First-principles data

* ScRhBi (F-43m): r2SCAN+rVV10 magnetic moment per atom 0.00 Bohr magnetons per atom